Calculated properties

- pristine Ru(0001), reaction BuNH2 → C4H10N* + H* (by C-H scission; BuNH2 = butylamine), 1.01 nm² supercell: r2SCAN+rVV10 Bader partial charge on the reacting Ru atom in the transition-state structure 0.08 e, Bader partial charge on the reacting C atom in the transition-state structure -0.14 e, Bader partial charge on the reacting H atom in the transition-state structure -0.06 e